First-principles data

We ran r²SCAN on AcMnTeO6 (P312) and found that its cell volume per atom is 14.2 Å³/atom.

When BaSb4O6 (P4/mmm) is calculated with PBEsol, the refractive index at a wavelength of 193 nm is 1.449 and the extinction coefficient at 193 nm is 1.752.

We ran DD-RSH-CAM on CO2-III (at a pressure of 4 GPa) and found that its calculated direct band gap is 12.82 eV.

When Cu2CdTiSeS3 (P1) is calculated with LDA, the calculated direct band gap is 0.997 eV.